First-principles data

r2SCAN meta-GGA predicts that the (010) orthorhombic Sc4Sb3Se surface (Cmmm) has an adsorption energy of whole H2 in r2SCAN of -0.18 eV.
r2SCAN meta-GGA predicts that the (101) orthorhombic Gd2Al3Si4 surface (Cmce) has an adsorption energy of whole H2 in r2SCAN of -0.18 eV.
r2SCAN meta-GGA predicts that the (100) triclinic LaCuW2O8 surface (P-1) has an adsorption energy of whole H2 in r2SCAN of -0.22 eV.
r2SCAN meta-GGA predicts that the (011) orthorhombic LaCu5Sn surface (Pnma) has an adsorption energy of whole H2 in r2SCAN of -0.13 eV.
r2SCAN meta-GGA predicts that the (001) tetragonal Sc5AsSe4 surface (I4/m) has an adsorption energy of whole H2 in r2SCAN of -0.17 eV.
r2SCAN meta-GGA gives the (311) cubic BiNi2O4 surface (Fd-3m) an adsorption energy of whole H2 in r2SCAN of -0.15 eV.
r2SCAN meta-GGA gives the (0001) surface of TaBe3 (R-3m) an adsorption energy of whole H2 in r2SCAN of -0.46 eV.
r2SCAN meta-GGA gives the (001) tetragonal Sc2O surface (I41/amd) an adsorption energy of whole H2 in r2SCAN of -0.42 eV.
r2SCAN meta-GGA predicts that the (001) tetragonal ZrO2 surface has an adsorption energy of whole H2 in r2SCAN of -0.11 eV.
r2SCAN meta-GGA gives the (111) orthorhombic BaCuO2 surface (Cmcm) an adsorption energy of whole H2 in r2SCAN of -0.09 eV.
r2SCAN meta-GGA predicts that the (10-10) hexagonal Zr5Pb3Te surface (P63/mcm) has an adsorption energy of whole H2 in r2SCAN of -0.56 eV.
r2SCAN meta-GGA gives the (10-10) trigonal BiGaTeO6 surface (P-31c) an adsorption energy of whole H2 in r2SCAN of -0.09 eV.
r2SCAN meta-GGA predicts that the (001) triclinic Sr16Ru15O48 surface (P-1) has an adsorption energy of whole H2 in r2SCAN of -0.10 eV.
r2SCAN meta-GGA gives the (100) cubic DyEr6S8 surface (Fm-3m) an adsorption energy of whole H2 in r2SCAN of -0.15 eV.
r2SCAN meta-GGA gives the (010) orthorhombic MgTi4N5 surface (Immm) an adsorption energy of whole H2 in r2SCAN of -0.08 eV.
r2SCAN meta-GGA predicts that the (10-14) facet of spherocobaltite (CoCO3) has an adsorption energy of whole H2 in r2SCAN of -0.19 eV.
r2SCAN meta-GGA predicts that the (11-22) surface of Ti6ON (P-31c) has an adsorption energy of whole H2 in r2SCAN of -0.36 eV.
r2SCAN meta-GGA predicts that the (10-10) trigonal Ba5Co5O14 surface (P-3m1) has an adsorption energy of whole H2 in r2SCAN of -0.11 eV.
r2SCAN meta-GGA gives the (111) bixbyite Sc2O3 surface an adsorption energy of whole H2 in r2SCAN of -0.11 eV.
r2SCAN meta-GGA predicts that the (10-10) hexagonal La3AgSnSe7 surface (P63) has an adsorption energy of whole H2 in r2SCAN of -0.15 eV.
r2SCAN meta-GGA gives the (10-1) monoclinic PbTi2O6 surface (C2/m) an adsorption energy of whole H2 in r2SCAN of -0.08 eV.
r2SCAN meta-GGA gives the (100) surface of SrBi2Nb2O9 (Cmc21) an adsorption energy of whole H2 in r2SCAN of -0.08 eV.
r2SCAN meta-GGA gives the (211) Th3P4-type Nd3Se4 surface an adsorption energy of whole H2 in r2SCAN of -0.16 eV.
r2SCAN meta-GGA predicts that the (100) surface of NiTaO4 (I41md) has an adsorption energy of whole H2 in r2SCAN of -0.17 eV.
r2SCAN meta-GGA gives the (010) monoclinic Cu2MgSiTe3Se surface (Cm) an adsorption energy of whole H2 in r2SCAN of -0.11 eV.
r2SCAN meta-GGA gives the (11-20) surface of Zn4SeS3 (R3m) an adsorption energy of whole H2 in r2SCAN of -0.06 eV.
r2SCAN meta-GGA predicts that the (311) spinel MgIn2S4 surface has an adsorption energy of whole H2 in r2SCAN of -0.20 eV.
r2SCAN meta-GGA predicts that the (01-18) surface of Y4AsTe3 (R-3m) has an adsorption energy of whole H2 in r2SCAN of -0.17 eV.
r2SCAN meta-GGA gives the (112) surface of Sc3Ni7Si4 (C2/m) an adsorption energy of whole H2 in r2SCAN of -0.42 eV.
r2SCAN meta-GGA gives the (111) cubic ScZr3Co2 surface (Fd-3m) an adsorption energy of whole H2 in r2SCAN of -0.30 eV.
r2SCAN meta-GGA predicts that the (130) surface of Sc6GeS4 (Cmcm) has an adsorption energy of whole H2 in r2SCAN of -0.21 eV.
r2SCAN meta-GGA gives the (100) surface of ZrTi7N8 (Fm-3m) an adsorption energy of whole H2 in r2SCAN of -0.12 eV.